Calculated properties

compound & case & method & remark & result \\
\hline
a 5-layer stack of BN in Ab Bc Cb Ba Ab stacking & sites lettered from the bottom, anions in capitals & HSE06 on r²SCAN+rVV10 geometries & not checked against measurements & valence band maximum relative to the vacuum above (at K) -6.391 eV; share of the valence band maximum on layer 1 from the bottom 100 %; share of the valence band maximum on layer 2 from the bottom 0.00 %; share of the valence band maximum on layer 3 from the bottom 0.00 %; share of the valence band maximum on layer 4 from the bottom 0.00 %; share of the valence band maximum on layer 5 from the bottom 0.00 % \\
single Ir adatom on a free-standing pristine GaS monolayer & saddle-point geometry for through-sheet diffusion & r²SCAN+rVV10 & - & deformation energy of the sheet 2.88 eV \\
amorphous In-Ga-Zn-O (In:Ga:Zn = 1:3:2) & O atom (bonded to 1 In, 1 Ga and 1 Zn; 2.84 Å from the defect) at an O vacancy holding one H (charge +1; as H on metal; the missing O was bonded to 2 Ga and 1 Zn; nearest metals Ga at 1.9 Å, Zn at 1.9 Å, Ga at 2.4 Å, Ga at 3.7 Å and Zn at 3.9 Å) & HSE06 on r²SCAN geometries & such values missed their lab check; a learned potential made the glass & quadrupole coupling C_Q of ¹⁷O 5.54 MHz \\
Ru(Me-amd)2(CO)2 adsorbed on Ru(10-11) & Me-amd: N,N'-dimethylacetamidinate & r²SCAN+rVV10//rev-vdW-DF2 & the same calculation in rev-vdW-DF2 missed its lab check on binding energies; some starts fell apart, so it may be short-lived & harmonic free energy of adsorption at 10 Pa (200 °C) -4.17 eV; harmonic free energy of adsorption at 10 Pa (300 °C) -3.74 eV; harmonic free energy of adsorption at 10 Pa (400 °C) -3.32 eV \\
Si & interstitial As atom (As_i), charge 0, spin 1/2, about Cs symmetry, nucleus: Si with 4 Si at 2.32 to 2.36 Å, 4.72 Å from the atom with the most spin, mean of 2 alike & PBEsol on HSE06 geometries & the isotropic part lacks core polarization & isotropic ²⁹Si hyperfine coupling a -40.5 MHz; axial ²⁹Si hyperfine coupling b (A∥ = a + 2b) -3.58 MHz \\
Zn/Ta co-substituted wurtzite GaN with cation-site fractions of 8.33% Zn and 4.17% Ta & no applied stress, one quasirandom Ga42Zn4Ta2N48 supercell, single-domain homogeneous reversal by way of the h-BN-type structure & GGA-PBEsol & not checked against measurements & switching barrier 394.3 meV per formula unit; energy of the reversed state relative to the start, with the dopants left in place 2.0 meV per formula unit; spontaneous polarization (half the charge switched along c) 131.9 μC/cm² \\
gaseous SiCl2(PH3) & name: dichloro(phosphine)silicon & binary-encounter-Bethe (BEB) theory on Hartree-Fock orbitals with an ωB97M-V threshold & not checked against measurements & peak total electron-impact ionization cross section 14.4 Å²; electron energy at the peak of the ionization cross section 64 eV \\
methylated amorphous SiO2 as a model for SiOCH, with 2.8 Si–CH3 nm⁻² and 1.4 OH nm⁻² & reaction OH* + PhCOOH → C7H5O2* + H2O (PhCOOH = benzoic acid), surface cell area 1.45 nm², p = 10 Pa & transition-state theory on ωB97M-V//r²SCAN+rVV10 & r2SCAN+rVV10 missed its lab check on sticking probabilities; one patch of a glass that a learned potential made; the slab may have a lower form & Arrhenius activation energy of the reaction from the adsorbed state (250 °C) 1.02 eV; log10 of the rate constant of the reaction from the adsorbed state in s⁻¹ (250 °C) 2.6; log10 of the reverse rate constant in s⁻¹ (250 °C) 4.2; log10 of the reaction probability per collision (250 °C) -7.6 \\